amorphous phase of SrTiO3, reaction Ti-O + NH3 → Ti-NH2 + H-O of one molecule with one Ti-O bond, after reaction, typical Ti–O bond of 1.78 Å (attacked Ti: 4 O, leaving O: 1 Ti, 3 Sr at 99°, 108°, 133° to the bond) by r2SCAN+rVV10 (remark: a learned potential made the glass; other bonds change too; the attacked bond doesn't fully break) → internuclear distance r between the attacked titanium and the leaving oxygen 2.03 Å, distance from the molecule-derived N to the attacked Ti site 2.16 Å, N(molecule)–H(transferred) distance 2.46 Å, O···H distance (leaving atom to transferred atom) 1.01 Å